Simulation summary

crystal & symmetry & case & method & remark & specific surface energy [J/m2] & lab value \\
\hline
Pb2CGe & R3m & (11-20) surface, 9.9 Å film & r²SCAN+SOC & doubtful: it includes the strain energy of another functional's geometry & 0.85 & - \\
TaGeSi(010) surface & Fdd2, #43 & 10.9 Å film & GGA-PBE & doubtful: it includes the strain energy of another functional's geometry & 1.72 & - \\
FePd & R-3m & (11-20) surface, 9.5 Å film & MACE-MPA-0 (machine-learned potential) & - & 1.69 & - \\
ZrSiSe(100) surface & P4/nmm, #129 & 12.6 Å film & GGA-PBEsol & - & 1.73 & - \\
ordered Ga0.5Al0.5N(010) surface & Cm, #8 & 4.8 Å film & revPBE+D3 & doubtful: it includes the strain energy of another functional's geometry & 2.48 & - \\
Mg2CdZn3O6(10-10) surface & P31m, #157 & 14.9 Å film & PET-OMat-S (machine-learned potential) & - & 1.06 & - \\
PdNi2(101) surface & I4/mmm, #139 & 5.2 Å film & GGA-PBE & - & 1.84 & - \\
ordered Al0.5In0.5N(11-20) surface & R-3m, #166 & 9.2 Å film & WC & doubtful: it includes the strain energy of another functional's geometry & 1.93 & - \\
hcp Pd(10-10) surface & - & 9.6 Å film & r²SCAN & - & 1.48 & Pd (fcc, Fm-3m): mean surface energy = 2.1 J/m² \\
TiN(110) surface & - & 8.9 Å film & r²SCAN & - & 2.91 & - \\
Cs2SnBr2I4(110) surface & Imm2, #44 & 13.2 Å film & GGA-PBEsol & - & 0.06 & - \\
VCo2NiSi2(010) surface & P21/m, #11 & 3.5 Å film & GGA-PBE & doubtful: it includes the strain energy of another functional's geometry & 2.23 & - \\